* ordered Sn0.25Si0.25Ge0.5 (P-4m2): r²SCAN length of lattice vector a 4.119 Å, lattice parameter c 11.70 Å
* RhAsS (P213), (110)-oriented surface, 4.1 Å film: r²SCAN electron affinity χ 5.01 eV
* Fe3Cr5 (Cmmm), (010)-oriented surface, 7.9 Å film: r²SCAN (remark: doubtful: the cells may be in different spin or electronic states, so their differences needn't come from the stated change) magnetization M 0.99 μB/atom
* Ag4NiSc5 (P4/mmm), (110)-oriented surface, 9.3 Å film: r²SCAN vacuum work function 3.50 eV
* InSc2N (P63/mmc): BEEF-vdW N(E) within ~0.2 eV of E_F 0.574 states/eV per atom
* TaHfMoZrC2N2 (C2/m): PET-MAD-S 1.6 (machine-learned potential) V/N 11.4 Å³/atom
* Fr3K2AgSbP (R3m): HSE06 (remark: doubtful: it includes the strain energy of another functional's geometry) Fr3K2AgSb2–Fr3K2AgP2 mixing energy (R-3m endmembers as reference) 1.444 meV atom⁻¹
* CuRhYLa, slab model of the (110) surface, about 10 Å thick, with Sc for the outermost La: PBEsol average nearest-neighbor distance 2.662 Å, thickness between the outermost atoms 7.533 Å, substituent–host NN distance in the slab 2.542 Å